Calculated properties

formula & symmetry & method & result \\
\hline
triclinic Zr-Ti-Zn compound Zr$_4$TiZn$_7$ & P-1, No. 2 & r²SCAN & Zr 4d orbital occupancy per atom 3.5; DOS-weighted average of E − E$_F$ over occupied Zr 4d states -1.45 eV; Ti 3d orbital occupancy per atom 3.0; DOS-weighted average of E − E$_F$ over occupied Ti 3d states -1.07 eV; Zn 3d orbital occupancy per atom 9.9; DOS-weighted average of E − E$_F$ over occupied Zn 3d states -7.29 eV \\
Sr3RhAg & P21/c & r²SCAN & Rh 4d orbital occupancy per atom 9.0; DOS-weighted average of E − E$_F$ over occupied Rh 4d states -1.51 eV; Ag 4d orbital occupancy per atom 9.9; DOS-weighted average of E − E$_F$ over occupied Ag 4d states -5.05 eV \\
trigonal Cd$_2$SrBaO$_2$S$_2$ & P3m1, No. 156 & r²SCAN & S 3p orbital occupancy per atom 5.3; normalized first moment of the occupied S 3p projected density of states about the VBM -1.62 eV \\
orthorhombic Ba-Sr-Ag-Au compound BaSrAgAu & Amm2, No. 38 & r²SCAN & Ba 5p orbital occupancy per atom 6.0; DOS-weighted average of E − E$_F$ over occupied Ba 5p states -14.27 eV; Ag 4d orbital occupancy per atom 9.9; DOS-weighted average of E − E$_F$ over occupied Ag 4d states -5.13 eV; Au 5d orbital occupancy per atom 9.9; DOS-weighted average of E − E$_F$ over occupied Au 5d states -4.54 eV \\
tetragonal Nd-Mg-Sn compound NdMgSn & I4/mmm, No. 139 & r²SCAN & Nd 5d orbital occupancy per atom 2.4; DOS-weighted average of E − E$_F$ over occupied Nd 5d states -1.56 eV; Sn 5s orbital occupancy per atom 1.5; DOS-weighted average of E − E$_F$ over occupied Sn 5s states -7.27 eV; Sn 5p orbital occupancy per atom 3.4; DOS-weighted average of E − E$_F$ over occupied Sn 5p states -1.88 eV \\
tetragonal Ba-Rh-Ag-Sn compound Ba$_2$Rh$_3$AgSn$_4$ & P-4m2, No. 115 & r²SCAN & Ba 5p orbital occupancy per atom 6.0; DOS-weighted average of E − E$_F$ over occupied Ba 5p states -13.34 eV; Rh 4d orbital occupancy per atom 8.6; DOS-weighted average of E − E$_F$ over occupied Rh 4d states -2.02 eV; Ag 4d orbital occupancy per atom 9.8; DOS-weighted average of E − E$_F$ over occupied Ag 4d states -5.32 eV \\
BaPt6Sb4 & I-42m & r²SCAN & Sb 5p orbital occupancy per atom 3.4; DOS-weighted average of E − E$_F$ over occupied Sb 5p states -4.13 eV \\
orthorhombic TcPbO$_4$Cl & Pmn2$_1$, No. 31 & r²SCAN & O 2p orbital occupancy per atom 4.6; normalized first moment of the occupied O 2p projected density of states about the VBM -2.51 eV; Cl 3p orbital occupancy per atom 5.5; normalized first moment of the occupied Cl 3p projected density of states about the VBM -1.00 eV \\
monoclinic lithium tetrachloroaluminate & P2$_1$/c, No. 14 & r²SCAN & Al 3p orbital occupancy per atom 1.5; Cl 3p orbital occupancy per atom 5.5; normalized first moment of the occupied Cl 3p projected density of states about the VBM -1.25 eV \\
triclinic C$_8$H$_8$Cl$_2$N$_4$Pd & P-1, No. 2 & r2SCAN+rVV10 & Pd 4d orbital occupancy per atom 8.7; normalized first moment of the occupied Pd 4d projected density of states about the VBM -1.66 eV; C 2p orbital occupancy per atom 2.7; normalized first moment of the occupied C 2p projected density of states about the VBM -5.42 eV; N 2p orbital occupancy per atom 3.0; normalized first moment of the occupied N 2p projected density of states about the VBM -4.62 eV \\
CuAsF6 & Fm-3m & r²SCAN & F 2p orbital occupancy per atom 5.4; DOS-weighted average of E − E$_F$ over occupied F 2p states -6.36 eV \\
monoclinic potassium calcium iodide (K$_2$Ca$_3$I$_8$) & C2/m, No. 12 & r2SCAN+rVV10 & K 3p orbital occupancy per atom 6.0; normalized first moment of the occupied K 3p projected density of states about the VBM -12.61 eV; I 5p orbital occupancy per atom 5.7; normalized first moment of the occupied I 5p projected density of states about the VBM -1.04 eV \\
Ni7GaB2 & I4/mmm & r²SCAN & B 2p orbital occupancy per atom 2.8; DOS-weighted average of E − E$_F$ over occupied B 2p states -4.38 eV \\
B4 Ni3 O10 Zn1 & P1 & r2SCAN+U & Zn 3d orbital occupancy per atom 10; normalized first moment of the occupied Zn 3d projected density of states about the VBM -4.05 eV; Ni 3d orbital occupancy per atom 8.2; normalized first moment of the occupied Ni 3d projected density of states about the VBM -2.44 eV; B 2p orbital occupancy per atom 1.1; normalized first moment of the occupied B 2p projected density of states about the VBM -5.36 eV \\
hexagonal zirconium vanadium arsenide (Zr$_6$VAs$_2$) & P-62m, No. 189 & r²SCAN & As 4p orbital occupancy per atom 3.8; DOS-weighted average of E − E$_F$ over occupied As 4p states -3.86 eV \\
tetragonal Ca-Zn-In compound CaZn$_2$In$_2$ & I4/mmm, No. 139 & r²SCAN & Zn 3d orbital occupancy per atom 10; DOS-weighted average of E − E$_F$ over occupied Zn 3d states -7.53 eV; In 5s orbital occupancy per atom 1.3; DOS-weighted average of E − E$_F$ over occupied In 5s states -5.63 eV; In 5p orbital occupancy per atom 2.8; DOS-weighted average of E − E$_F$ over occupied In 5p states -2.97 eV \\